DFT results

[optB88-vdW//r²SCAN+rVV10] amino-functionalized HfO₂(001) (monoclinic phase, μ-NH₂ coverage 3.8/nm², μ-OH coverage 3.8/nm²), reaction N-H* + HfCl4 → N-HfCl3* + HCl, in-plane cell area 1.06 nm² (remark: r2SCAN+rVV10 missed its lab check on barriers; the slab has a lower form): ΔE‡ (from the adsorbed state) = 1.49 eV, ΔE_TS (vs. separated reactants) = -0.66 eV